Crystal  Theory  Shortest adsorbate-to-substrate C–Ni bond distance [Å]  Shortest adsorbate-to-substrate O–Ni bond distance [Å]  d_max(C-C) within the adsorbate [Å]  Carbon–oxygen bond length in the adsorbate [Å]
CH2CHC(O)CHCCHC on Ni(111)  rev-vdW-DF2  1.83  1.92  1.47  1.32